DFT-r2SCAN gives a Zn atom (bonded to 4 O; to 5 O without the defect; 3.28 Å from the defect) at an O vacancy holding two H (charge +2; as one H on metal and a hydroxyl; the missing O was bonded to 1 In, 1 Ga and 2 Zn; nearest metals Ga at 1.8 Å, Zn at 2.1 Å, In at 2.3 Å, Zn at 2.5 Å and Zn at 3.3 Å) in amorphous InGaZnO4 (cooled at 270 K/ps) (remark: not checked against measurements; a learned potential made the glass; without the cell's charged background, about 0.2 eV higher per unit of positive charge; with the core hole its sign may differ) an initial-state Zn 1s core-level binding energy shift relative to the Zn average in the defect-free film of 0.20 eV and an initial-state Zn 1s core-level binding energy shift relative to the same atom in the defect-free structure of 0.55 eV.